Simulation summary

AM05 run on rhombohedral LiReO₃ (#161), (112̄0)-oriented surface, 10.1 Å film finished: work function = 4.4 eV
r2SCAN meta-GGA run on LuPd2Si (Pnma), (100) surface, 10.7 Å film finished: work function = 4.5 eV
vdW-DF3-opt1 run on PtPd2Te3Se3 (R3), sheet, 4 layers (remark: doubtful) finished: work function = 4.7 eV
DFT-LDA run on Cu2GeS2Se (Imm2), (010) surface, 22.4 Å film finished: work function = 4.7 eV
DFT (PBEsol) run on tetragonal RuPt (#123), (1 1 0)-oriented surface, 11.4 Å film finished: work function = 5.4 eV
MS-PBEl run on PdCu₈, (100) slab, about 12 Å thick ({110} on the underlying cubic axes), with Au for the outermost Cu finished: work function = 4.9 eV
DFT (PBEsol) run on orthorhombic Ag₂AsS₃ (#44), (0 1 0)-oriented surface, 11.4 Å film finished: work function = 5.5 eV
HSE06 hybrid DFT run on ScRh4Ga3 (R-3m), (10-10) surface, 6.2 Å film finished: work function = 4.1 eV
DFT (PBEsol) run on tetragonal NiTe (#87), (1 0 0)-oriented surface, 9.0 Å film finished: work function = 4.5 eV
HSE06 hybrid DFT run on Pd8Au2Te (C2/m), (110) surface, 7.8 Å film finished: work function = 4.9 eV
HISS run on Heusler TiCu₂Al, (1 1 0)-oriented surface, 6.3 Å film finished: work function = 4.7 eV
r2SCAN+SOC run on orthorhombic Mg₃MoN₃ (#63), (0 0 1)-oriented surface, 11.1 Å film finished: work function = 3.3 eV
r2SCAN meta-GGA run on monoclinic Sr₄Cu₂Al₃ (#12), (1 1 0)-oriented surface, 15.5 Å film finished: work function = 2.6 eV
WC run on monoclinic Hf₆C₃N₂O (#12), (1 0 0)-oriented surface, 13.7 Å film finished: work function = 2.7 eV
optB88-vdW run on hexagonal Hf₄InGaN₂ (#187), (112̄0)-oriented surface, 6.4 Å film finished: work function = 3.6 eV
HSE12s+SOC run on La₃AuZn₂, (110) slab, about 8 Å thick finished: work function = 3.1 eV
MS0 run on ThAu2Si2 (I4/mmm), (100) surface, 8.6 Å film finished: work function = 4.4 eV
r2SCAN+rVV10 run on CaNiSb2 (P4/nmm), (100) surface, 8.6 Å film (remark: doubtful) finished: work function = 4.0 eV
r2SCAN meta-GGA run on orthorhombic TaPt₂ (#62), (0 0 1)-oriented surface, 12.8 Å film finished: work function = 4.1 eV
r2SCAN+rVV10 run on tetragonal TiTaNiAu (#99), (1 1 0)-oriented surface, 6.7 Å film finished: work function = 4.6 eV
HSE06 hybrid DFT run on SrLa7 (Immm), (010) surface, 11.4 Å film finished: work function = 2.9 eV
WC run on CaPdAuGa₂, (100) slab, about 8 Å thick (on the ordered crystal's own axes), with Cd for the outermost Au finished: work function = 3.9 eV
DFT (PBEsol) run on ZrRuIn (Cmcm), (010) surface, 11.8 Å film finished: work function = 4.0 eV
DFT (PBEsol) run on monoclinic Sc₆BiSe₃ (#11), (0 1 0)-oriented surface, 3.8 Å film finished: work function = 3.6 eV
HSE06 hybrid DFT run on Hf4VN4 (I4/m), (100) surface, 6.9 Å film finished: work function = 2.3 eV
HSE06 hybrid DFT run on cubic ScHfCuGa (#216), (1 1 0)-oriented surface, 6.9 Å film finished: work function = 4.0 eV
r2SCAN meta-GGA run on Ca3Pt2Au (Cmmm), (100) surface, 9.8 Å film finished: work function = 2.7 eV
DFT (PBEsol) run on trigonal Au₇In₆Sb₂ (#164), (0001)-oriented surface, 18.7 Å film (remark: doubtful) finished: work function = 4.0 eV
r2SCAN+SOC run on Rh3Cu (P-6m2), (11-20) surface, 6.7 Å film finished: work function = 4.6 eV
DFT (PBEsol) run on monoclinic BaAgCrTe₃ (#11), (0 1 0)-oriented surface, 8.5 Å film finished: work function = 3.9 eV
r2SCAN+rVV10 run on tetragonal YNi₂Zn₄ (#139), (1 0 0)-oriented surface, 9.5 Å film finished: work function = 4.1 eV
DFT (PBEsol) run on trigonal MgLaPd₂Ge₂ (#164), (101̄0)-oriented surface, 7.5 Å film finished: work function = 4.6 eV